DFT results

Within B3LYP-D4/C-PCM with 12 explicit outer waters, aqueous [Cr(NH3)3(H2O)3]³⁺ (octahedral, quartet) is found to have a mean bond length from Cr to ammonia of 2.073 Å, a mean bond length from Cr to water of 2.013 Å, a number of hydrogen bonds donated to the outer waters of 9 and a number of hydrogen bonds accepted from the outer waters of 2.